First-principles data

Within r²SCAN+rVV10, Ga2SiS (I-42d) is found to have a magnetic moment of 0.00 Bohr magnetons per atom.
Within r²SCAN, tetragonal Cu₂GaBO₄ (I4̄, No. 82) is found to have a magnetic moment of 0.00 Bohr magnetons per atom.
Experimentally, CrO2 (P42/mnm) has a saturation moment per atom of 0.677 μB. CrO2 (Pnma) was studied in r²SCAN, where its magnetic moment equals 0.67 Bohr magnetons per atom.
Zr3ZnS (Cmcm) was studied in r²SCAN, where its magnetic moment equals 0.00 Bohr magnetons per atom.
Within r²SCAN+U, orthorhombic CaV₂O(PO₄)₂ (Pnma, No. 62) (remark: the magnetic order is undecided) is found to have a magnetic moment of 0.29 Bohr magnetons per atom.
L12 LuPt₃ (Pm3̄m, No. 221) was studied in r²SCAN, where its magnetic moment equals 0.00 Bohr magnetons per atom.
Within r²SCAN+U, K2MoF5 (C2/c) is found to have a magnetic moment of 0.00 Bohr magnetons per atom.
orthorhombic Mg₂Zn₃Sn₆ (Cmcm, No. 63) was studied in r²SCAN, where its magnetic moment equals 0.00 Bohr magnetons per atom.
tetragonal MgZr₂Ag (P4mm, No. 99) was studied in r²SCAN, where its magnetic moment equals 0.00 Bohr magnetons per atom.
orthorhombic NaCdVO₄ (Cmcm, No. 63) was studied in r²SCAN, where its magnetic moment equals 0.00 Bohr magnetons per atom.
Within r²SCAN0, tetragonal Sr₃Ga₂O₆ (I4/mmm, No. 139) is found to have a magnetic moment of 0.00 Bohr magnetons per atom.
Within r²SCAN+U+rVV10, orthorhombic Cs₃CoCl₅ (Pnma, No. 62) (remark: the magnetic order is undecided) is found to have a magnetic moment of 0.00 Bohr magnetons per atom.